At the r2SCANh level, potassium manganese telluride (KMnTe₂) (I4̄m2) shows a mean atomic volume of 34.3 Å^3/atom.